aqueous conversion of [Fe(C5H7O2)(OH)(H2O)3]⁺ (octahedral, sextet, ligand bound by 2 carbonyl O) to [Fe(C5H7O2)(OH)(H2O)2]⁺ (trigonal bipyramidal, sextet, ligand bound by 2 carbonyl O), balanced by liquid water; ligand, in any protonation state: acetylacetonate by PBE0-D3(BJ)/SMD//B3LYP-D4 with no outer waters (remark: not checked against measurements) -> standard ΔG at 25 °C 5.6 kJ/mol
aqueous conversion of [Ti(C2H3O3)(OH)3(H2O)] (distorted octahedral, singlet, ligand bound by 1 alcohol OH and 1 carboxyl O, protonated at coordinated alcohol O) to [Ti(C2H2O3)(OH)2(H2O)] (trigonal bipyramidal, singlet, ligand bound by 1 alcohol O and 1 carboxyl O), balanced by liquid water; ligand, in any protonation state: glycolate by LC-ωPBE-D3(BJ)/SMD//B3LYP-D4 with no outer waters (remark: not checked against measurements) -> standard ΔG at 25 °C 0.0 kJ/mol
aqueous conversion of [Cu(C3H4N2)2]⁺ (linear, singlet, ligand bound by 2 ring N, protonated at ring N ×2) to [Cu(C3H4N2)2(H2O)]⁺ (T-shaped, singlet, ligand bound by 2 ring N, protonated at ring N ×2), balanced by liquid water; ligand, in any protonation state: imidazole by r²SCAN-D4/SMD//B3LYP-D4 with no outer waters (remark: not checked against measurements) -> standard ΔG at 25 °C 7.4 kJ/mol
aqueous conversion of [RuO2(H2O)4]²⁺ (octahedral, triplet) to [RuO2(H2O)4]²⁺ (octahedral, singlet) by ωB97M-V/SMD//B3LYP-D4 with no outer waters (remark: not checked against measurements) -> standard ΔG at 25 °C 23.8 kJ/mol